Calculated properties

Compound, Space group, Case, Method, Result
BaMgSi (barium magnesium silicide), P4/nmm, "(100) face, 6.9 Å slab", DFT (PBEsol), surface energy 0.90 J/m2
ordered Mg0.75Zn0.25O, C2/m, "(010) face, 7.5 Å slab", DFT (PBEsol), mean distance to the nearest neighbour 2.028 Å; distance between the film's outermost nuclei 5.947 Å; shortest distance between two atoms 1.979 Å
A15 Ti3Ir, Pm-3n, "Cd substituting for Ir, 12.5% Cd", DFT (r2SCAN), lattice constant a 5.025 Å; mean distance from the doped site to its 12 nearest neighbours 2.896 Å; change in volume per atom 1.540 %
Ti (titanium), -, "(0001)-cut slab, approximately 12 Å thick", AM05, calculated band gap 0.00 eV